Calculated properties

HSE06 predicts that a neutral Si-on-Co antisite (next to 1 Al and 7 Si) in Co3AlSi5 (P-1) (36-atom cell, from the pure elements) (remark: doubtful: it includes the strain energy of another functional's geometry) has a defect formation energy of 0.7 eV.
PET-OMAD-S (machine-learned potential) predicts that a neutral antimony vacancy in Mg3Pd4Sb (R-3m) (vs. pure elements, 32 atoms/cell) has a defect formation energy of 2.2 eV.
PET-OMAD-S (machine-learned potential) predicts that a neutral gallium vacancy (site 1 of 4) in ordered Ga0.8Al0.2As0.8Sb0.2 (R3m) (vs. pure elements, 30 atoms/cell) has a defect formation energy of 2.6 eV.
HSE06+D3(BJ) gives neutral antisite sulfur on the platinum sublattice in TiPtS4 (P-3m1) (vs. pure elements, 36 atoms/cell) (remark: doubtful: it includes the strain energy of another functional's geometry) a defect formation energy of 3.0 eV.
OFR2 predicts that a neutral thallium vacancy in Tl2CdGeSe4 (I-42m) (vs. pure elements, 32 atoms/cell) (remark: doubtful: it includes the strain energy of another functional's geometry) has a defect formation energy of 1.5 eV.
HSE06 predicts that neutral copper in an interstitial position in HgZn2SeTe2 (P3m1) (vs. pure elements, 36 atoms/cell) (remark: doubtful: it includes the strain energy of another functional's geometry) has a defect formation energy of 1.7 eV.
HSE06 gives a neutral Mo vacancy (site 5 of 5) in TaWMo5 (I4mm) (35-atom cell, from the pure elements) (remark: doubtful: it includes the strain energy of another functional's geometry) a defect formation energy of 4.2 eV.
r2SCAN gives neutral hydrogen in an interstitial position in AlB2-type NbB2 (24-atom supercell, Nb-rich conditions) a defect formation energy of 2.4 eV.